Li₄Ba₃Bi₄ (#71) by r2SCAN+rVV10 => percentage of solar radiation absorbed by an opaque slab 65 %, light transmittance τv of a 10 nm layer 38 %, width of the hyperbolic frequency range 0.14 eV, average interband ε₂ between 800 and 2500 nm 2.3
LaTiNbO₆ (#163) by r²SCAN => B/G ratio 2.66, longitudinal sound velocity 6.58 km/s, shear sound velocity 3.30 km/s, Debye-averaged speed of sound 3.70 km/s, Debye temperature (ΘD) 462 K, minimum phonon thermal conductivity 1.3 W/mK